Computed values

HSE06 on r²SCAN geometries gives the 24 Ga atoms in amorphous InGaZnO4 (cooled at 3 K/ps) (defect-free, quenched sample 6) (remark: such values missed their lab check; a learned potential made the glass) a mean abs(C_Q) of Ga-71 over all sites of 16.4 MHz, an average magnitude of C_Q(⁷¹Ga) for the 18 Ga atoms bonded to 4 O of 17.1 MHz and an average magnitude of C_Q(⁷¹Ga) for the 5 Ga atoms bonded to 5 O of 14.6 MHz.

r²SCAN predicts that the 6 Ga atoms in amorphous In-Ga-Zn-O (In:Ga:Zn = 10:1:1) (melt-quench model no. 7, without defects) (remark: such values missed their lab check; a learned potential made the glass) has a mean abs(C_Q) of Ga-71 over all sites of 14.6 MHz and an average magnitude of C_Q(⁷¹Ga) for the 4 Ga atoms bonded to 4 O of 13.1 MHz.